Computed values

compound; space group; system; functional; remark; calculated least direct gap [eV]
Ba2Mn2OSe2F2; #139; -; HSE06; -; 3.15
CrAl4; #229; no spin; r²SCAN; -; 0.13
K2ZnPb; Cmcm; -; HSE06; -; 0.80
DySI; #59; -; HSE06; 4f levels left out; 3.55
KNaRhH5; #40; -; r²SCAN; -; 2.82
InVO4; #35; no spin; r2SCAN+rVV10; -; 2.94
CuTaCl6; #146; -; HSE06; -; 1.93
BaNdO(BO3); R32; -; HSE06; 4f levels left out; 4.81